First-principles data

β-gallium monosulfide (No. 194), sheet, thickness of 4 layers / PBE+D3(BJ) / mean electron mass 0.50 m_e